Relaxed structures from a DFT study of these cases:
- a regular Si-Si bond with added H near the interface of SiO2 on relaxed Si0.25Ge0.75(001)
- a regular Si-Si bond near the interface of SiO2 on relaxed Si0.25Ge0.75(001)

They can include metastable forms and reference structures, such as a clean host or a free molecule. Learned potentials proposed many of the starting structures, and made any amorphous part.

A periodic cell (Ge70H5O72Si66, charge -1), relaxed in HSE06:
213
Lattice="11.2212 0 0 0 11.2212 0 0.0683 0.5976 30.4881" pbc="T T T"
O 10.625 5.559 0.158
O 3.653 11.181 0.19
O 11.186 0.231 0.451
Ge 6.756 1.189 0.529
Ge 1.707 7.419 0.548
O 5.406 9.334 0.464
H 3.62 2.382 0.56
Si 0.888 1.529 0.746
Si 4.853 4.821 0.784
Si 6.692 6.407 0.775
Si 9.651 4.506 0.922
Si 10.132 10.296 0.922
Si 3.104 1.13 1.223
Si 5.869 8.396 1.733
Ge 2.938 5.796 1.913
Ge 5.771 2.957 2.009
Ge 8.379 0.164 2.075
Ge 0.213 8.666 2.093
Ge 11.026 3.015 2.167
Ge 8.344 5.787 2.353
Ge 4.198 1.589 3.315
Ge 4.278 7.294 3.32
Ge 7.053 9.806 3.347
Ge 1.734 10.225 3.251
Ge 1.462 4.39 3.355
Ge 9.906 7.288 3.447
Ge 9.72 1.561 3.592
Ge 7.08 4.225 3.634
Si 2.843 8.66 4.739
Ge 5.559 11.267 4.69
Si 2.834 2.972 4.755
Ge 0.033 5.77 4.806
Ge 5.57 5.753 4.797
Si 8.488 8.6 4.85
Ge 0.051 11.279 4.758
Si 8.45 2.931 5.036
Ge 1.42 1.567 6.13
Ge 1.479 7.218 6.139
Ge 6.967 1.476 6.19
Si 4.17 4.351 6.168
Si 9.875 4.367 6.238
Ge 7.063 7.161 6.159
Si 4.206 9.938 6.166
Si 9.84 9.985 6.201
Ge 2.842 0.149 7.547
Ge 0.047 2.968 7.587
Ge 5.575 2.954 7.558
Ge 2.816 5.756 7.569
Ge 8.46 5.757 7.592
Ge 0.018 8.584 7.568
Ge 5.631 8.588 7.55
Ge 8.436 11.339 7.594
Ge 4.192 1.571 9.019
Ge 9.832 1.569 8.995
Ge 7.045 4.323 8.988
Ge 1.443 4.35 9.023
Ge 4.218 7.184 8.978
Ge 9.826 7.193 9.02
Ge 7.039 9.947 9.018
Ge 1.449 9.964 9.003
Si 2.842 2.987 10.415
Si 8.466 2.965 10.388
Ge 5.605 5.744 10.379
Ge 11.211 5.733 10.41
Si 2.853 8.578 10.393
Si 8.427 8.584 10.405
Ge 5.625 11.373 10.414
Ge 11.237 11.367 10.415
Si 9.801 9.957 11.744
Ge 1.454 1.602 11.802
Ge 7.078 1.595 11.79
Si 9.814 4.325 11.782
Si 4.21 4.362 11.773
Ge 1.446 7.153 11.76
Ge 7.021 7.174 11.773
Si 4.228 9.956 11.761
Ge 8.417 5.721 13.147
Ge 11.176 8.542 13.089
Ge 11.235 3.006 13.218
Ge 5.655 3.051 13.161
Ge 2.823 5.714 13.204
Ge 5.58 8.568 13.191
Ge 2.899 11.38 13.155
Ge 8.479 11.363 13.184
Ge 1.384 9.956 14.421
Ge 4.337 1.603 14.576
Ge 9.833 1.6 14.633
Ge 9.827 7.093 14.553
Ge 4.13 7.188 14.638
Ge 7.081 9.918 14.578
Ge 1.443 4.344 14.724
Ge 6.994 4.457 14.683
Si 8.507 8.534 15.935
Si 2.654 8.598 15.92
Ge 0.082 11.353 15.947
Si 2.884 2.874 16.036
Si 8.423 3.018 15.986
Ge 5.755 11.367 15.996
Ge 11.235 5.822 16.126
Ge 5.565 5.921 16.138
Ge 3.762 10.377 17.027
Si 2.04 0.871 17.114
Si 10.308 9.526 17.111
Si 0.822 7.842 17.246
Si 7.213 1.553 17.34
Si 4.266 4.296 17.371
Si 7.059 7.391 17.422
Ge 9.906 4.206 17.477
H 10.922 3.163 17.969
O 8.41 0.924 18.309
O 7.749 6.282 18.38
Si 5.545 2.669 18.531
O 3.296 5.077 18.487
O 6.488 8.546 18.459
H 3.958 10.024 18.5
O 9.897 9.971 18.65
O 1.852 0.835 18.775
O 1.016 7.709 18.895
O 4.358 1.616 18.964
Si 8.885 5.501 19.214
Si 9.006 11.099 19.387
O 0.893 5.224 19.638
Si 2.926 1.6 19.71
Si 2.385 4.638 19.749
O 9.945 6.604 19.773
O 2.29 3.059 19.869
O 6.226 3.16 19.917
Si 6.65 9.166 19.946
Si 0.324 6.707 19.956
O 7.707 10.379 20.038
O 9.952 0.626 20.494
O 8.151 4.826 20.499
O 5.206 9.701 20.479
Si 6.715 4.251 20.977
O 5.575 5.394 21.044
O 7.137 8.023 21.001
O 2.978 5.164 21.141
O 3.186 0.999 21.17
O 4.013 7.519 21.301
O 0.675 7.166 21.458
Si 4.231 5.974 21.71
Si 4.433 9.015 21.736
Si 10.56 11.504 21.968
O 3.131 9.84 22.192
O 10.035 10.008 22.23
O 0.953 11.464 22.177
O 6.89 3.489 22.376
Si 2.559 11.354 22.366
Si 6.927 8.014 22.608
O 5.557 8.851 22.916
Si 0.49 6.89 23.034
O 9.956 1.312 23.052
O 6.824 6.5 23.139
O 10.951 5.489 23.295
O 4.2 5.792 23.312
O 8.162 8.647 23.376
Si 9.667 9.143 23.527
O 10.771 8.005 23.696
O 3.099 0.663 23.795
O 1.903 6.923 23.793
Si 6.59 3.048 23.893
O 5.248 2.168 24.004
Si 9.399 1.989 24.411
O 7.792 2.094 24.382
O 10 3.462 24.521
Si 3.188 6.255 24.489
Si 10.13 5.049 24.618
Si 7.108 5.912 24.625
O 8.703 5.781 24.747
Si 4.127 1.362 24.842
O 6.481 4.421 24.761
O 9.649 10.008 24.852
O 2.812 4.963 25.358
O 3.9 7.353 25.427
O 9.834 1.169 25.73
O 3.279 2.423 25.699
O 6.492 6.97 25.689
O 10.949 5.47 25.936
O 4.814 11.543 25.882
Si 10.244 10.862 26.045
O 0.638 10.711 26.123
Si 3.246 3.848 26.436
Si 5.158 7.569 26.423
O 5.195 9.135 26.813
O 4.657 4.187 27.131
Si 4.563 10.586 27.181
O 9.621 10.293 27.421
O 2.955 10.535 27.392
Si 10.701 5.206 27.508
Si 1.439 11.037 27.504
O 2.179 3.799 27.614
O 1.233 1.39 27.745
O 10.851 3.609 27.79
O 4.986 6.711 27.778
O 9.215 5.697 27.93
Si 1.016 2.898 28.25
O 6.825 4.809 28.335
Si 5.254 5.181 28.254
O 0.593 6.066 28.311
O 5.22 11.127 28.568
O 0.692 10.234 28.691
Si 10.359 9.742 28.755
O 10.417 8.145 28.893
Si 8.087 5.496 29.072
Si 0.235 7.063 29.552
O 4.576 5.011 29.7
H 7.546 2.362 29.801
O 1.101 2.962 29.836
O 7.532 6.87 29.767
O 9.554 10.344 30.004
O 8.716 4.527 30.224
Si 5.216 11.35 30.205
H 2.795 9.008 30.475

A periodic cell (Ge70H5O72Si66, charge -1), relaxed in HSE06:
213
Lattice="11.2212 0 0 0 11.2212 0 0.0683 0.5976 30.4881" pbc="T T T"
O 10.562 5.609 0.139
O 11.103 0.276 0.445
Ge 6.693 1.172 0.524
Ge 1.666 7.418 0.518
O 5.4 9.32 0.488
O 3.589 11.137 0.453
Si 6.586 6.322 0.628
H 3.034 3.088 0.741
Si 4.085 4.153 0.707
Si 0.937 1.471 0.797
Si 9.606 4.548 0.922
Si 10.058 10.322 0.886
Si 5.998 8.342 1.675
Si 2.764 0.404 1.814
Ge 5.701 2.939 1.946
Ge 2.89 5.827 1.922
Ge 0.098 8.62 2.007
Ge 8.33 0.172 2.07
Ge 11.055 3.068 2.097
Ge 8.252 5.86 2.281
Ge 4.366 7.266 3.244
Ge 4.197 1.597 3.348
Ge 1.601 10.032 3.31
Ge 1.434 4.428 3.37
Ge 7.016 9.821 3.354
Ge 9.724 1.608 3.505
Ge 9.857 7.253 3.455
Ge 7.039 4.241 3.554
Ge 0.044 0.138 4.739
Si 2.948 8.609 4.717
Ge 5.58 11.306 4.724
Si 2.832 3.01 4.755
Ge 5.567 5.739 4.781
Ge 0.014 5.778 4.823
Si 8.479 8.625 4.834
Si 8.431 2.95 4.966
Ge 1.441 1.597 6.131
Ge 1.489 7.231 6.117
Ge 7.061 7.165 6.139
Ge 6.997 1.503 6.19
Si 4.179 4.365 6.174
Si 9.841 4.374 6.219
Si 4.224 9.961 6.167
Si 9.86 9.989 6.173
Ge 2.842 0.153 7.546
Ge 5.634 8.587 7.543
Ge 0.027 2.98 7.57
Ge 5.592 2.97 7.557
Ge 2.828 5.778 7.562
Ge 8.449 5.767 7.587
Ge 0.039 8.602 7.554
Ge 8.467 11.357 7.578
Ge 4.205 1.58 9.008
Ge 9.842 1.578 9.001
Ge 7.045 4.338 8.997
Ge 1.44 4.363 9
Ge 4.225 7.197 8.983
Ge 9.835 7.202 8.999
Ge 1.453 9.976 9.008
Ge 7.056 9.955 8.993
Si 2.845 2.999 10.398
Si 8.47 2.974 10.387
Ge 11.215 5.743 10.399
Ge 5.608 5.756 10.386
Si 2.859 8.589 10.396
Si 8.438 8.592 10.392
Ge 0.024 11.377 10.421
Ge 5.639 11.377 10.399
Si 9.806 9.963 11.742
Ge 1.464 1.615 11.799
Ge 7.082 1.6 11.787
Si 9.821 4.334 11.778
Si 4.21 4.369 11.77
Ge 1.451 7.158 11.756
Ge 7.031 7.186 11.77
Si 4.24 9.966 11.757
Ge 8.423 5.727 13.145
Ge 11.181 8.546 13.087
Ge 11.242 3.014 13.216
Ge 5.656 3.055 13.158
Ge 2.825 5.719 13.205
Ge 5.587 8.576 13.19
Ge 2.91 11.39 13.152
Ge 8.483 11.368 13.183
Ge 1.392 9.961 14.417
Ge 4.341 1.61 14.581
Ge 9.84 1.605 14.632
Ge 9.835 7.094 14.553
Ge 4.137 7.193 14.637
Ge 7.086 9.923 14.58
Ge 1.447 4.348 14.728
Ge 6.998 4.459 14.682
Si 8.511 8.532 15.931
Si 2.657 8.6 15.92
Ge 0.088 11.354 15.945
Si 2.885 2.878 16.043
Si 8.428 3.018 15.988
Ge 5.758 11.37 15.998
Ge 11.238 5.823 16.132
Ge 5.567 5.921 16.139
Ge 3.766 10.377 17.029
Si 2.044 0.87 17.12
Si 10.313 9.522 17.103
Si 7.213 1.554 17.343
Si 0.826 7.841 17.256
Si 4.267 4.299 17.38
Si 7.067 7.385 17.422
Ge 9.909 4.207 17.484
H 10.928 3.163 17.971
O 8.402 0.911 18.31
O 7.757 6.277 18.381
Si 5.545 2.671 18.535
O 3.304 5.075 18.507
O 6.496 8.541 18.457
H 3.962 10.019 18.5
O 9.896 9.96 18.64
O 1.858 0.826 18.78
O 1.012 7.711 18.906
O 4.358 1.618 18.966
Si 8.888 5.498 19.225
Si 9.009 11.086 19.384
Si 2.929 1.597 19.717
O 0.904 5.232 19.664
Si 2.391 4.634 19.769
O 9.948 6.6 19.786
O 2.283 3.053 19.869
O 6.221 3.17 19.919
Si 6.658 9.15 19.949
Si 0.326 6.713 19.977
O 7.72 10.359 20.045
O 9.969 0.615 20.475
O 8.151 4.822 20.508
O 5.215 9.689 20.48
Si 6.715 4.249 20.992
O 7.132 7.994 20.995
O 5.583 5.398 21.072
O 3.198 1.001 21.177
O 2.991 5.137 21.167
O 3.998 7.509 21.282
O 0.664 7.178 21.481
Si 4.231 5.974 21.726
Si 4.433 8.998 21.729
Si 10.577 11.486 21.948
O 3.139 9.834 22.184
O 10.06 9.985 22.199
O 0.967 11.46 22.171
O 6.883 3.47 22.381
Si 2.573 11.348 22.37
Si 6.93 7.989 22.605
O 5.551 8.811 22.911
O 9.955 1.282 23.027
Si 0.504 6.926 23.066
O 6.864 6.484 23.165
O 4.207 5.83 23.331
O 8.16 8.658 23.348
O 11.001 5.515 23.359
Si 9.661 9.156 23.51
O 10.768 8.029 23.729
O 3.117 0.642 23.802
O 1.929 7.006 23.802
Si 6.604 3.031 23.905
O 5.254 2.167 24.036
O 7.781 2.032 24.364
Si 9.389 1.973 24.372
O 9.931 3.469 24.411
Si 3.195 6.308 24.506
Si 10.144 5.029 24.643
Si 7.151 5.914 24.66
O 6.557 4.407 24.774
O 8.751 5.827 24.804
O 9.599 10.063 24.807
Si 4.115 1.371 24.86
O 2.767 5.017 25.352
O 3.925 7.382 25.458
O 3.245 2.469 25.642
O 9.865 1.203 25.71
O 6.507 6.967 25.716
O 10.979 5.271 25.991
Si 10.217 10.879 26.015
O 4.76 11.575 25.954
O 0.602 10.666 26.092
Si 3.241 3.885 26.397
Si 5.183 7.585 26.461
O 5.229 9.157 26.861
O 4.677 4.241 27.026
Si 4.512 10.575 27.226
O 9.576 10.317 27.386
O 2.905 10.407 27.352
Si 1.42 10.994 27.46
O 1.315 1.362 27.644
O 2.213 3.8 27.612
Si 10.715 5.09 27.571
O 4.996 6.725 27.812
O 9.203 5.55 27.913
O 10.929 3.532 27.997
Si 5.212 5.171 28.243
Si 1.14 2.822 28.29
O 0.57 6.045 28.32
O 6.767 4.776 28.407
Si 10.313 9.756 28.716
O 0.639 10.274 28.677
O 5.027 11.159 28.66
O 10.399 8.158 28.821
Si 8.073 5.46 29.074
Si 0.188 7.077 29.518
O 4.376 4.905 29.576
O 7.631 6.892 29.697
H 7.465 2.327 29.778
O 1.421 2.723 29.855
O 9.506 10.346 29.971
O 8.696 4.5 30.245
Si 5.113 11.342 30.305
H 2.737 9.043 30.481

A periodic cell (Ge70H5O72Si66, net moment 1 μB), relaxed in HSE06:
213
Lattice="11.2212 0 0 0 11.2212 0 0.0683 0.5976 30.4881" pbc="T T T"
O 10.599 5.557 0.083
O 11.142 0.314 0.366
O 3.599 11.132 0.45
Ge 6.69 1.16 0.481
Ge 1.654 7.425 0.477
O 5.382 9.306 0.457
Si 4.447 4.527 0.706
H 5.662 5.663 0.731
Si 7.041 6.653 0.708
Si 0.988 1.473 0.812
Si 10.093 10.367 0.837
Si 9.68 4.5 0.903
Si 5.97 8.446 1.726
Si 2.775 0.371 1.822
Ge 5.633 2.864 1.917
Ge 2.807 5.79 1.889
Ge 8.353 0.199 2.028
Ge 0.114 8.652 1.973
Ge 11.075 3.027 2.112
Ge 8.415 5.775 2.362
Ge 4.339 7.236 3.21
Ge 1.601 10.03 3.318
Ge 4.164 1.58 3.368
Ge 1.413 4.411 3.391
Ge 7.045 9.881 3.361
Ge 9.712 1.606 3.513
Ge 6.985 4.222 3.517
Ge 9.917 7.298 3.479
Ge 0.043 0.143 4.742
Ge 5.591 0.11 4.743
Si 2.954 8.609 4.71
Si 2.828 3.015 4.768
Ge 0.035 5.797 4.85
Ge 5.57 5.756 4.766
Si 8.481 8.635 4.829
Si 8.415 2.97 4.949
Ge 1.437 1.599 6.139
Ge 1.513 7.239 6.136
Ge 7.063 7.175 6.133
Ge 7.005 1.526 6.204
Si 4.186 4.375 6.17
Si 9.832 4.385 6.212
Si 4.232 9.962 6.162
Si 9.864 9.995 6.174
Ge 2.845 0.153 7.545
Ge 5.637 8.592 7.543
Ge 0.019 2.987 7.567
Ge 5.595 2.986 7.563
Ge 2.844 5.782 7.573
Ge 8.446 5.773 7.585
Ge 0.044 8.609 7.557
Ge 8.475 11.368 7.58
Ge 4.206 1.585 9.005
Ge 9.847 1.584 9.006
Ge 1.44 4.367 8.996
Ge 7.046 4.351 9.003
Ge 4.237 7.202 8.992
Ge 9.838 7.206 8.996
Ge 1.456 9.983 9.012
Ge 7.06 9.963 8.99
Si 2.844 3.002 10.395
Si 8.471 2.981 10.387
Ge 11.219 5.748 10.398
Ge 5.614 5.764 10.4
Si 2.862 8.593 10.395
Si 8.441 8.598 10.389
Ge 0.029 11.384 10.426
Ge 5.642 11.384 10.398
Si 9.809 9.967 11.741
Ge 1.469 1.62 11.803
Ge 7.085 1.605 11.787
Si 9.824 4.338 11.776
Si 4.21 4.371 11.771
Ge 1.454 7.162 11.757
Ge 7.038 7.195 11.776
Si 4.244 9.97 11.755
Ge 8.43 5.731 13.145
Ge 11.182 8.548 13.087
Ge 11.244 3.019 13.216
Ge 5.658 3.058 13.158
Ge 2.826 5.721 13.205
Ge 5.59 8.583 13.192
Ge 2.914 11.393 13.152
Ge 8.486 11.37 13.181
Ge 1.397 9.962 14.416
Ge 4.345 1.611 14.58
Ge 9.843 1.606 14.63
Ge 9.839 7.095 14.556
Ge 4.142 7.194 14.637
Ge 7.09 9.927 14.581
Ge 1.449 4.351 14.728
Ge 7.003 4.463 14.68
Si 8.511 8.532 15.932
Si 2.661 8.6 15.92
Ge 0.09 11.353 15.941
Si 2.886 2.877 16.037
Si 8.433 3.022 15.986
Ge 5.761 11.374 15.997
Ge 11.242 5.824 16.135
Ge 5.572 5.922 16.139
Ge 3.772 10.378 17.027
Si 2.048 0.869 17.114
Si 10.316 9.52 17.099
Si 7.218 1.558 17.34
Si 0.831 7.841 17.258
Si 4.269 4.297 17.372
Si 7.072 7.382 17.432
Ge 9.918 4.201 17.483
H 10.94 3.156 17.959
O 8.411 0.911 18.296
O 7.767 6.266 18.376
Si 5.545 2.671 18.533
O 3.31 5.079 18.496
O 6.504 8.528 18.476
H 3.972 10.021 18.498
O 9.895 9.955 18.633
O 1.86 0.826 18.772
O 1.014 7.712 18.908
O 4.363 1.611 18.961
Si 8.897 5.49 19.226
Si 9.011 11.086 19.373
Si 2.931 1.595 19.71
O 0.914 5.23 19.657
Si 2.401 4.633 19.76
O 9.954 6.593 19.788
O 2.292 3.053 19.855
O 6.205 3.185 19.917
Si 0.332 6.707 19.977
Si 6.666 9.152 19.962
O 7.72 10.368 20.039
O 9.974 0.612 20.462
O 8.159 4.811 20.507
O 5.222 9.691 20.49
Si 6.716 4.256 20.988
O 7.152 8.014 21.026
O 5.605 5.426 21.074
O 3.19 0.999 21.171
O 3.01 5.131 21.156
O 3.994 7.515 21.28
O 0.673 7.158 21.485
Si 4.24 5.981 21.716
Si 4.432 9 21.733
Si 10.57 11.468 21.933
O 3.135 9.833 22.186
O 10.06 9.959 22.172
O 0.958 11.453 22.172
O 6.866 3.476 22.38
Si 2.564 11.345 22.362
Si 6.935 8.011 22.633
O 5.541 8.812 22.925
O 9.927 1.246 23.018
Si 0.5 6.908 23.067
O 6.881 6.506 23.199
O 4.214 5.835 23.324
O 11.003 5.497 23.374
O 8.148 8.699 23.395
Si 9.67 9.156 23.503
O 10.751 8.005 23.72
O 3.103 0.644 23.798
O 1.919 6.988 23.819
Si 6.585 3.031 23.898
O 5.214 2.203 24.045
O 7.732 1.989 24.343
Si 9.342 1.955 24.34
O 9.843 3.464 24.334
Si 3.2 6.295 24.498
Si 10.127 4.998 24.635
Si 7.164 5.913 24.681
O 6.579 4.4 24.781
O 8.765 5.841 24.85
O 9.686 10.083 24.788
Si 4.101 1.362 24.855
O 2.798 4.989 25.341
O 3.919 7.367 25.464
O 9.831 1.234 25.704
O 3.228 2.426 25.688
O 6.502 6.934 25.764
O 4.766 11.551 25.93
O 10.977 5.129 25.993
Si 10.24 10.924 26.004
O 0.63 10.788 26.118
Si 3.251 3.864 26.394
Si 5.168 7.567 26.472
O 5.228 9.137 26.877
O 4.697 4.208 27.03
Si 4.518 10.566 27.207
O 9.595 10.323 27.362
O 2.914 10.406 27.364
Si 1.443 11.019 27.501
O 2.236 3.828 27.624
Si 10.74 5.049 27.577
O 1.378 1.368 27.816
O 4.948 6.713 27.835
O 9.221 5.505 27.923
O 10.983 3.535 28.134
Si 5.183 5.159 28.239
O 0.576 6.082 28.251
Si 1.218 2.857 28.388
O 6.747 4.846 28.48
O 5.04 11.161 28.64
Si 10.316 9.755 28.691
O 0.652 10.23 28.672
O 10.363 8.154 28.827
Si 8.102 5.471 29.083
Si 0.188 7.078 29.471
O 4.341 4.844 29.585
H 7.431 2.355 29.738
O 7.743 6.957 29.685
O 9.516 10.367 29.946
O 1.578 2.832 29.953
O 8.665 4.52 30.285
Si 5.109 11.338 30.275
H 2.775 9.008 30.46
